Calculated properties

| formula | space group | system | functional | result |
|---|---|---|---|---|
| Ca4La3Bi3Si6O25 | P-6 | temperature: 300 | Boltzmann equation in PET-MAD, on a structure that the potential relaxed and DFT didn't | average phonon linewidth-to-frequency ratio at 300 K from the Boltzmann transport equation with a machine-learned interatomic potential 11.84 % |
| tetragonal TlInTe2 | I4/mcm | temperature: 300 | Boltzmann equation in PET-MAD, on a structure that the potential relaxed and DFT didn't | average phonon linewidth-to-frequency ratio at 300 K from the Boltzmann transport equation with a machine-learned interatomic potential 14.15 % |
| Tl2MgSiTe4 | C2/c | temperature: 300 | Boltzmann equation in PET-MAD, on a structure that the potential relaxed and DFT didn't | average phonon linewidth-to-frequency ratio at 300 K from the Boltzmann transport equation with a machine-learned interatomic potential 13.54 % |
| Pb6V2O11 | P1 | temperature: 300 | Boltzmann equation in PET-MAD, on a structure that the potential relaxed and DFT didn't | average phonon linewidth-to-frequency ratio at 300 K from the Boltzmann transport equation with a machine-learned interatomic potential 11.54 % |
| Cs2InSb2 | Cmcm | temperature: 300 | Boltzmann equation in PET-MAD, on a structure that the potential relaxed and DFT didn't | average phonon linewidth-to-frequency ratio at 300 K from the Boltzmann transport equation with a machine-learned interatomic potential 10.40 % |
| Mg2NiO3 | C2/m | temperature: 300 | Boltzmann equation in PET-OMat, on a structure that the potential relaxed and DFT didn't | average phonon linewidth-to-frequency ratio at 300 K from the Boltzmann transport equation with a machine-learned interatomic potential 1.20 %; τ_4ph⁻¹/τ_tot⁻¹ for heat-carrying phonons at T = 300 K (machine-learned potential, Boltzmann equation) 6.3 %; mean free path above which phonons carry half of the heat at 300 K (Boltzmann transport, machine-learned potential) 58.1 nm |
| AgNpO4 | P21/c | temperature: 300 | Boltzmann equation in PET-OMat, on a structure that the potential relaxed and DFT didn't | average phonon linewidth-to-frequency ratio at 300 K from the Boltzmann transport equation with a machine-learned interatomic potential 8.50 % |
| Ca2CdBi2 | Cmc21 | temperature: 300 | Boltzmann equation in PET-MAD, on a structure that the potential relaxed and DFT didn't | average phonon linewidth-to-frequency ratio at 300 K from the Boltzmann transport equation with a machine-learned interatomic potential 8.18 % |
| Ir4Ga2Al9 | R3 | temperature: 300 | Boltzmann equation in PET-MAD, on a structure that the potential relaxed and DFT didn't | average phonon linewidth-to-frequency ratio at 300 K from the Boltzmann transport equation with a machine-learned interatomic potential 25.20 % |
| Pb3TeO6 | R-3 | temperature: 300 | Boltzmann equation in PET-MAD, on a structure that the potential relaxed and DFT didn't | average phonon linewidth-to-frequency ratio at 300 K from the Boltzmann transport equation with a machine-learned interatomic potential 10.20 % |
| Mg2MnAu3Sb3 | Imm2 | temperature: 300 | Boltzmann equation in PET-OMat, on a structure that the potential relaxed and DFT didn't | average phonon linewidth-to-frequency ratio at 300 K from the Boltzmann transport equation with a machine-learned interatomic potential 2.87 %; coherence fraction κ_C/κ_L at 300 K (MLIP, BTE) 5.78 %; τ_4ph⁻¹/τ_tot⁻¹ for heat-carrying phonons at T = 300 K (machine-learned potential, Boltzmann equation) 21.7 %; mean free path above which phonons carry half of the heat at 300 K (Boltzmann transport, machine-learned potential) 34.5 nm |
| AgHg2GaTe4 | I-42m | temperature: 300 | Boltzmann equation in PET-MAD, on a structure that the potential relaxed and DFT didn't | average phonon linewidth-to-frequency ratio at 300 K from the Boltzmann transport equation with a machine-learned interatomic potential 8.04 % |